* rhombohedral YOF, Co-on-Y substitution (Co_Y): HSE06 hybrid DFT (remark: a charge may not be stable; the carriers may be the host's own; a further charge may be stable; this method missed its lab check) lowest stable charge state q -3 e
* CuAu-ordered Ga0.5Al0.5As, Re-on-Ga substitution (Re_Ga), an ordered alloy: DD-RSH-CAM lowest stable charge state q -1 e
* Al7BN8 in Cm, interstitial Ta (Ta_i), an ordered alloy: r2SCAN with HSE06 band edges (remark: a lower state may be missing; a charge may not be stable; the carriers may be the host's own; a further charge may be stable) lowest stable charge state q -2 e
* luzonite Ga0.75Al0.25As, interstitial Mg (Mg_i), an ordered alloy: HSE06 hybrid DFT (remark: a further charge may be stable; a lower state may be missing; the guest may have taken a host atom's site; this method missed its lab check) lowest stable charge state q 0.00 e
* ordered In0.25Al0.75As in P-43m, interstitial B (B_i), an ordered alloy: HSE06 hybrid DFT (remark: a lower state may be missing; a further charge may be stable; this method missed its lab check) lowest stable charge state q -1 e
* 3R-MoS2 in R3m, Mg-on-Mo substitution (Mg_Mo): DD-RSH-CAM (remark: a lower state may be missing) lowest stable charge state q -2 e
* Si2ON2 in Cmc21, Mo on Si's site: r2SCAN with HSE06 band edges (remark: a further charge may be stable) lowest stable charge state q -4 e
* In3AlAs4 in P-43m, Re on In's site, an ordered alloy: r2SCAN+rVV10 with HSE06 band edges lowest stable charge state q 0.00 e
* ordered Ga0.25Al0.75P in P-43m, interstitial W (W_i), an ordered alloy: r2SCAN with HSE06 band edges (remark: a lower state may be missing; a further charge may be stable) lowest stable charge state q 0.00 e
* rhombohedral LaAlO3 in R-3c, Ga on La's site: DD-RSH-CAM lowest stable charge state q -2 e
* rocksalt PbS, Pt-on-Pb substitution (Pt_Pb): HSE06 hybrid DFT (remark: this method missed its lab check) lowest stable charge state q -2 e
* rutile MgF2 in P42/mnm, interstitial Ni (Ni_i): r2SCAN with HSE06 band edges (remark: a lower state may be missing; a charge may not be stable; a further charge may be stable) lowest stable charge state q -2 e
* zircon (ZrSiO4), Au-on-Zr substitution (Au_Zr): r2SCAN with HSE06 band edges lowest stable charge state q -3 e
* ordered Ga0.75Al0.25P in P-43m, Re-on-Al substitution (Re_Al), an ordered alloy: HSE06 hybrid DFT lowest stable charge state q -1 e
* cubic CdS in F-43m, Ir-on-Cd substitution (Ir_Cd): HSE06 hybrid DFT lowest stable charge state q 0.00 e
* normal spinel MgAl2O4, Re-on-Al substitution (Re_Al): DD-RSH-CAM lowest stable charge state q -2 e